Simulation summary

Zr2TiZn3 (P4/mmm), (101) surface, 12.2 Å film by vdW-DF3-opt1 (remark: doubtful: it includes the strain energy of another functional's geometry) -> surface energy 2.12 J/m2
Y-Sc compound YSc8 (I4/mmm) by DFT (PBEsol) -> formation enthalpy 0.05 eV per atom
double perovskite BiLuSr2O6, (010)-oriented surface, t_film = 5.9 Å by HSE06 hybrid DFT -> mean NN distance 2.103 Å, film thickness measured between the outermost atomic centers 5.024 Å, min. internuclear distance 1.994 Å
Y-Pt-Au-In compound Y3PtAu2In3 (P-62m) by MACE-MPA-0 (machine-learned potential) -> softest optical mode frequency at q = 0 (negative if unstable) 60.41 cm⁻¹
Pd-Au-Al compound PdAu4Al (Amm2) by DFT (PBEsol) -> lattice parameter along the a axis 4.111 Å, cell parameter along the b axis 3.886 Å, length of lattice vector c 12.11 Å, mass density 15.82 g/cm³, mean NN distance 2.749 Å, min. internuclear distance 2.668 Å
In-Sn-Bi compound InSn3Bi (P21/m), (010)-oriented surface, t_film = 6.0 Å by PBEsol+D3(BJ) -> density of states N(E) averaged over approximately E_F ± 0.2 eV 0.450 states/eV per atom
Mg-Hf-In compound Mg3HfIn4 (C2/m), Zn-on-Mg substitution (Zn_Mg) (next to 4 Hf and 8 In), sublattice concentration 1/12 by MACE-MPA-0 (machine-learned potential) -> substitutional energy 0.14 eV
Zr5Te4 (zirconium telluride) (I4/m), Mn-on-Zr substitution (Mn_Zr) (12-fold site), sublattice concentration 1/15 by DFT (PBEsol) -> density of states N(E) averaged over approximately E_F ± 0.4 eV 0.642 states/eV per atom, spin polarisation in the vicinity of the Fermi level -2.98 %, total magnetic moment per cell 2.574 μ_B, largest single-site spin moment (m_max) 3.264 μ_B